Computed values

We ran DFT-LDA on Cu2ZnGeTe4 in I-4 (-1.5% biaxial strain in the (001) plane) and found that its energy relative to the unstrained cell is 2.797 meV/atom and its mean in-plane stress, positive in tension is -1.182 GPa.

We ran rVV10 on CuAu-ordered In0.5Ga0.5P in P-4m2, #115 (uniaxial strain ∥ [001]: -0.5%) and found that its energy relative to the unstrained cell is 0.136 meV/atom and its uniaxial stress, positive in tension is -0.341 GPa.

When Al4NPAs2 in P-42m, #111 (-2% (001) biaxial strain) is calculated with r2SCAN meta-GGA, the energy relative to the unstrained cell is 7.577 meV/atom and the mean in-plane stress, positive in tension is -3.376 GPa.

We ran DFT (PBEsol) on half-Heusler CoTiSb (ε = -3% along [110], all other strain components zero) and found that its energy relative to the unstrained cell is 12.79 meV/atom and its uniaxial stress, positive in tension is -8.538 GPa.

We ran DFT (PBEsol) on β-cristobalite SiO2 in I-42d, #122 (+4.5% (100) biaxial strain) and found that its energy relative to the unstrained cell is 17.77 meV/atom and its mean in-plane stress, positive in tension is 4.117 GPa.

When AlGa2P3 in P3m1, #156 (-1% (0001) biaxial strain) is calculated with PBEsol+D3(BJ), the energy relative to the unstrained cell is 2.605 meV/atom and the mean in-plane stress, positive in tension is -2.048 GPa.

When NiMnCo2B2 in Fmm2, #42 (sheared by +0.75% between the [001] and [100] axes) is calculated with MACE-MPA-0 (machine-learned potential), the energy relative to the unstrained cell is 0.162 meV/atom and the shear stress is 0.778 GPa.

When BeGaAlSe4 in I-4 (-0.8% biaxial strain in the (001) plane) is calculated with r2SCAN meta-GGA, the energy relative to the unstrained cell is 0.763 meV/atom and the mean in-plane stress, positive in tension is -0.688 GPa.

When skippenite (Bi2Se2Te) in R-3m, #166 (-0.75% (0001) biaxial strain) is calculated with GFN1-xTB (tight binding), the energy relative to the unstrained cell is 0.594 meV/atom and the mean in-plane stress, positive in tension is -0.478 GPa.

When Hg6MgTe7 in R3m, #160 (ε = +1.6% along [0001], all other strain components zero) is calculated with PET-MAD-S 1.6+D3(BJ) (machine-learned potential), the energy relative to the unstrained cell is 1.840 meV/atom and the uniaxial stress, positive in tension is 1.039 GPa.

We ran AM05 on ZrTlLiF6 in P312, #149 (-3% (0001) biaxial strain) and found that its energy relative to the unstrained cell is 4.835 meV/atom and its mean in-plane stress, positive in tension is -1.546 GPa.

We ran r2SCAN meta-GGA on ordered Zn0.5Hg0.5Se0.25Te0.75 in P3m1, #156 (-0.8% (10-10) biaxial strain) and found that its energy relative to the unstrained cell is 0.858 meV/atom and its mean in-plane stress, positive in tension is -0.592 GPa.

When GaAl2N3 in I-4m2 (-2% biaxial strain in the (001) plane) is calculated with DFT-LDA, the energy relative to the unstrained cell is 7.857 meV/atom and the mean in-plane stress, positive in tension is -6.159 GPa.

We ran DFT-LDA on MgCu2SiSe4 in Pmn21 (-2.4% uniaxial strain along [010]) (remark: doubtful: the cell isn't fully relaxed) and found that its energy relative to the unstrained cell is 2.794 meV/atom and its uniaxial stress, positive in tension is -1.693 GPa.

When rhombohedral LaAlO3 in R-3c (-4.5% biaxial strain in the (0001) plane) is calculated with vdW-DF-cx, the energy relative to the unstrained cell is 67.44 meV/atom and the mean in-plane stress, positive in tension is -23.96 GPa.

We ran r2SCAN meta-GGA on stannite-type ZnCu2GeSe4 (ε = -3.6% along [100], all other strain components zero) and found that its energy relative to the unstrained cell is 8.436 meV/atom and its uniaxial stress, positive in tension is -3.524 GPa.